Simulation summary

Mg2LaAs2, slab model of the (10-11) surface, thickness ≈ 10 Å, indices referred to the ordered cell, Bi substituted for the outermost As / WC / density of electronic states g(E) within roughly 0.2 eV on either side of the Fermi level 0.541 states/eV per atom
VCo3 (R-3m, rhombohedral), (0001) face, 13.9 Å thick film / MEAM (force field) / E_surf 2.13 J/m2
LaPdGa5 (P4/mmm, tetragonal), Sr dopant on a La site, 1/4 substitution / HSE / density of electronic states g(E) within roughly 0.4 eV on either side of the Fermi level 0.341 states/eV per atom
SiGe (C2), (100) surface, 12.3 Å film, hydrogen-capped / r²SCAN / EA 3.52 eV
LiAgGa2S4 (I-42m, tetragonal), Zn dopant on a Ga site, 1/8 substitution / GGA-PBEsol / maximum atom-resolved spin moment 0.061 μ_B
TiV5W6 (Immm, orthorhombic), (001) face, 19.5 Å thick film / HSE / work function 5.04 eV
PdNb2S6 (C2/m, monoclinic), Br dopant on a S site (site 2 of 3), 1/18 substitution / HSE06+D3(BJ) / substitution energy E_sub 0.31 eV
magnesium monoxide (MgO), Hf dopant on a Mg site, 1/27 substitution / DFT-LDA (remark: doubtful: the moment doesn't fit the electron count, so bands are partly filled on this k-mesh) / net μ_spin per cell 1.865 μ_B / maximum atom-resolved spin moment 0.995 μ_B
AgCu9 (P4/mmm, tetragonal), (101) face, 10.2 Å thick film / r²SCAN / work function 4.44 eV
ScGeBiTe4 (R3m, rhombohedral), two-dimensional (2D) nanosheet, 1L / r²SCAN+rVV10 (remark: doubtful) / EA 4.98 eV
Pb6Se5Te (C2/m, monoclinic), neutral Se monovacancy (site 1 of 3), pure-element reservoirs, 36-atom supercell / GGA-PBEsol / defect formation energy 2.16 eV
HoAu2 (I4/mmm, tetragonal), (001) face, 4.5 Å thick film / WC (remark: doubtful: it includes the strain energy of another functional's geometry) / E_surf 1.15 J/m2
BaMgAu2, slab model of the (11-20) surface, thickness ≈ 14 Å, indices referred to the ordered cell, Ag substituted for the outermost Au / HSE12 / theoretical VBM–CBM gap 0.00 eV
Heusler LiNi2Ge, Au dopant on a Ni site, 1/16 substitution / DFT-LDA / density of electronic states g(E) within roughly 0.4 eV on either side of the Fermi level 0.585 states/eV per atom
In3BAs2Sb2 (Cm), (010) surface, 10.5 Å film / HSE / theoretical VBM–CBM gap 1.20 eV
Ti5GaSb2 (I4/mcm, tetragonal), neutral Sb monovacancy, pure-element reservoirs, 32-atom supercell / HSE (remark: doubtful: it includes the strain energy of another functional's geometry) / defect formation energy 4.24 eV
GdAg2 (I4/mmm, tetragonal), (001) face, 13.9 Å thick film / HSE / density of electronic states g(E) within roughly 0.2 eV on either side of the Fermi level 0.393 states/eV per atom / spin polarization around the Fermi energy 36.09 % / maximum atom-resolved spin moment 7.238 μ_B
TaW3S6Se2 (Pmm2, orthorhombic) / DFT-LDA / density of electronic states g(E) within roughly 0.4 eV on either side of the Fermi level 0.231 states/eV per atom
Sc2HfB6 (P6/mmm, hexagonal), neutral Hf on the Sc site, supercell size: 27 atoms / r²SCAN / density of electronic states g(E) within roughly 0.4 eV on either side of the Fermi level 0.215 states/eV per atom
AgOF (C2/m, monoclinic), (010) face, 9.6 Å thick film / r²SCAN+D3(BJ) / ionization potential (IP) 5.65 eV
Pt3Ir2Al (Cmmm, orthorhombic) / N12 / formation energy -0.26 eV/atom
SrCaAg4Ge2S8 (P222, orthorhombic) / HSEsol (remark: doubtful: it includes the strain energy of another functional's geometry) / excess enthalpy over a mechanical mixture of I222 SrAg2GeS4 and I222 CaAg2GeS4 1.626 meV atom⁻¹
VTe2 (P-6m2), Sb substituting for Te (site 1 of 4), 4.17% Sb / rVV10 / unit-cell parameter a 3.681 angstrom / lattice parameter c 27.04 angstrom / average distance from the impurity site to the 3 nearest atoms 2.810 angstrom / relative change in mean atomic volume 0.113 %
TlCO2H (Pnna, orthorhombic), (001) face, 11.7 Å thick film / GGA-PBEsol / theoretical VBM–CBM gap 2.92 eV